Calculations on tetragonal LiFeBr4 (lithium iron bromide) (space group I-4) with PBEsol yield a lowest optical-branch frequency at the BZ center (negative for an imaginary mode) of 32.69 cm-1.
Calculations on tetragonal ordered Sc0.75In0.25N (space group P4/mmm) (+1.5% uniaxial strain along [001]) with HSE06 yield a computed E_gap of 1.4 eV.
With SevenNet-0+D3(BJ) (machine-learned potential), we obtain for monoclinic ordered Sn0.5Si0.125Ge0.375 (space group Cm) (+1% uniaxial strain along [001], other dimensions held) a strain energy of 0.553 meV per atom and an axial stress under uniaxial loading (tensile positive) of 0.611 GPa.
Calculations on hexagonal TiGaB (titanium gallium boride) (space group P-6m2) (-0.5% biaxial strain in the (0001) plane) with PBEsol (remark: without LO-TO splitting) yield a highest phonon wavenumber at q = 0 (without LO–TO splitting) of 657 cm-1.
With r2SCAN, we obtain for RuRh4Al5 (space group P4/mmm) a D(E) averaged from about 0.2 eV below to about 0.2 eV above E_F of 0.221 states/eV per atom.
With PET-OMAD-S (machine-learned potential), we obtain for hexagonal CaCuAs (calcium copper arsenide) (space group P63/mmc) a cell volume per atom of 19 Å^3/atom.
With r2SCAN, we obtain for orthorhombic ordered Ba0.25Ca0.75O (space group Cmmm) a cell volume per atom of 16 Å^3/atom.
Calculations on trigonal Cu3RbSSe (space group P3m1) (on the lattice of CsCu3SSe) with PBEsol yield a computed E_gap of 1.3 eV.
With WC, we obtain for orthorhombic Mg-Pt compound MgPt3 (space group Fmmm) a D(E) averaged from about 0.4 eV below to about 0.4 eV above E_F of 0.978 states/eV per atom.
With rSCAN, we obtain for trigonal Nb2W2RuC5 (niobium tungsten ruthenium carbide) (space group P3m1) a D(E) averaged from about 0.2 eV below to about 0.2 eV above E_F of 0.344 states/eV per atom.
Calculations on tetragonal Ag-Cu-Zn compound AgCuZn2 (space group I-4m2) with LDA yield a cell volume per atom of 13 Å^3/atom.
With PBEsol, we obtain for tetragonal AgHg2AlTe4 (silver mercury aluminum telluride) (space group I-42m) (remark: without LO-TO splitting) a highest phonon wavenumber at q = 0 (without LO–TO splitting) of 293 cm-1.
With r²SCAN+rVV10, we obtain for monoclinic AgCoSe2 (silver cobalt selenide) (space group C2/m) a cell volume per atom of 20 Å^3/atom.
With r2SCAN, we obtain for Mg2Sn2Se3Te (space group Cm) (-1% biaxial strain in the (100) plane) a cell volume per atom of 26 Å^3/atom.
With PET-OMat-S (machine-learned potential), we obtain for tetragonal Nb-Cu compound NbCu3 (space group I4/mmm) a formation energy from the elements of 0.1 eV per atom.
With MS1, we obtain for brownmillerite-type Al2Ca2O5 a formation energy from the elements of -3.2 eV per atom. Experimentally, Al2Ca2O5 (phase not stated) has a formation enthalpy of -707 kcal/mol, or -3.41 eV/atom (298 K).
Calculations on tetragonal Hf-Rh-In compound Hf4RhIn (space group P4/mmm) with PET-MAD-S 1.6 (machine-learned potential) yield a cell volume per atom of 20 Å^3/atom.
With PBEsol, we obtain for rhombohedral Ba2SbBr (space group R-3m) a formation energy from the elements of -1.6 eV per atom.
Calculations on monoclinic B2Al2PAs3 (space group Cm) with mTASK (remark: doubtful) yield an average electron effective mass of 0.25 m_0.
With LAK, we obtain for Ru4Al3Si (space group Pmmm) a D(E) averaged from about 0.2 eV below to about 0.2 eV above E_F of 0.647 states/eV per atom.
With PBEsol+DMFT, we obtain for rhombohedral Ni-Ru compound Ni2Ru3 (space group R-3m) (on the lattice of Ni2Cu3) a computed E_gap of 0.0 eV.
With PBEsol, we obtain for rhombohedral La-Ni-Sn compound LaNi2Sn (space group R-3m) (remark: without LO-TO splitting) a highest phonon wavenumber at q = 0 (without LO–TO splitting) of 230 cm-1.
Calculations on GeBi4Te7 (space group P-3m1) (+4.5% shear strain between [1-100] and [0001]) with r²SCAN+rVV10 yield an average nearest-neighbor distance ⟨d_NN⟩ of 3.037 angstrom, a smallest first-neighbour distance of tellurium of 2.975 angstrom and a distance from Te to its farthest first-shell neighbor of 3.272 angstrom.
With optPBE-vdW, we obtain for monoclinic ordered BeZn0.5Cd0.5Te2 (space group Pm) (remark: without LO-TO splitting) a highest phonon wavenumber at q = 0 (without LO–TO splitting) of 455 cm-1.
With PBEsol, we obtain for monoclinic LiTa3O8 (lithium tantalum oxide) (space group Cm) a low-frequency dielectric constant of 21.
Calculations on monoclinic RbCs2Br3F6 (space group C2/m) with HSE06 yield a hole eff. mass (directional harmonic avg.) of 3.502 m_0, a frequency of the highest optical mode at Γ in the computed cell of 474.6 cm-1 and an enthalpy of mixing ΔH_mix from the R-3m end members RbBrF2 and CsBrF2 of 0.344 meV per atom.
With PET-OMAD-S (machine-learned potential), we obtain for TiV2CN2 (space group I4mm) a B_0 of 272 GPa.
With r²SCAN+SOC, we obtain for Nb5Mo (space group P4/mmm) a cell volume per atom of 18 Å^3/atom.
With PBEsol+DMFT, we obtain for trigonal ZnLaNi2As2 (zinc lanthanum nickel arsenide) (space group P-3m1) (on the lattice of MgLaNi2As2) a largest screened d-shell local moment in the paramagnetic phase of 0.077 μ_B, a max. d-shell μ_inst of 0.954 μ_B and a quasi-particle mass in units of the bare band mass of 1.248.
With PBEsol, we obtain for LaWN3 (space group Cmcm) a low-frequency dielectric constant of 22.
Calculations on cubic ordered RbMg0.5Cd0.5F3 (space group Fm-3m) with SevenNet-l3i5 (machine-learned potential) yield a Hill-averaged shear modulus G_H of 30.97 GPa, a polycrystalline Young's modulus (Hill) of 79.53 GPa, a C11 of 110.5 GPa, a C12 of 36.75 GPa, a C44 of 27.55 GPa and a ν (Hill average) of 0.284.
With PET-OMAD-S (machine-learned potential), we obtain for tetragonal TaRb2SCl5 (space group I4mm) (remark: without LO-TO splitting) a highest phonon wavenumber at q = 0 (without LO–TO splitting) of 457 cm-1.